DFT results

## LaYLu2O6 (Pm), +2% uniaxial strain along [100], other dimensions held
HSE06@PBE results
computed band-gap energy: 5.3 eV

## LiAgGeO3 (Pmm2), +0.5% uniaxial strain along [001]
vdW-DF-cx results
computed band-gap energy: 0.6 eV